Simulation summary

With r2SCAN, we obtain for SrZnAsP in Imm2 a net spin moment of 0.00 μB per atom.
Calculations on barium calcium carbonate in P2_1/m with r2SCAN yield a net spin moment of 0.00 μB per atom.
Calculations on potassium tetrabromoaluminate in I4_1/a with r2SCAN yield a net spin moment of 0.00 μB per atom.
With r2SCAN+rVV10, we obtain for HgBi4P2 in C2/m a net spin moment of 0.00 μB per atom.
Calculations on Hf3TiN2Cl4 in P3m1 with r2SCAN+rVV10 yield a net spin moment of 0.00 μB per atom.
Calculations on ScAl3C3 in R3m with r2SCAN yield a net spin moment of 0.00 μB per atom.
With r2SCAN+rVV10, we obtain for Ba2As in R-3m a net spin moment of 0.30 μB per atom.
With r2SCAN, we obtain for perovskite CaNbO3 a net spin moment of 0.00 μB per atom.
With r2SCAN, we obtain for bismuth nickelate in R3c a net spin moment of 0.00 μB per atom.
Calculations on B2TeO6 in R-3 with r2SCAN+rVV10 yield a net spin moment of 0.00 μB per atom.
With r2SCAN, we obtain for Ca2LuAsO6 in R-3 a net spin moment of 0.00 μB per atom.
Calculations on ScAlTe in P4/nmm with r2SCAN+rVV10 (remark: the magnetic order is undecided) yield a net spin moment of 0.23 μB per atom.
With HSE06, we obtain for Na2CdZnP2 in Pmmn a net spin moment of 0.00 μB per atom.
Calculations on ThSbTe in Immm with r2SCAN+D4 yield a net spin moment of 0.00 μB per atom.
With HSE06, we obtain for Ca2CdSb2 in Cmc2_1 a net spin moment of 0.00 μB per atom.
With r2SCAN, we obtain for KInO2 in R-3m a net spin moment of 0.00 μB per atom.
With r2SCAN, we obtain for Ti4O5 in I4/m a net spin moment of 0.00 μB per atom.
With r2SCAN, we obtain for PdPtZn6 in P4/mmm a net spin moment of 0.00 μB per atom.
Calculations on Ba2SiSe3F2 in Pnma with r2SCAN yield a net spin moment of 0.00 μB per atom.
With r2SCAN, we obtain for YNiN in P42/mmc a net spin moment of 0.00 μB per atom.
With r2SCAN, we obtain for Cd2B5O9I·H2O in P1 a net spin moment of 0.00 μB per atom.
With r2SCAN, we obtain for Ni3GeSb in P-6m2 a net spin moment of 0.00 μB per atom.
Calculations on LiSrSb in P6_3/mmc with HSE06 yield a net spin moment of 0.00 μB per atom.
With r2SCAN, we obtain for Sr4NiAu in P2_1/c a net spin moment of 0.00 μB per atom.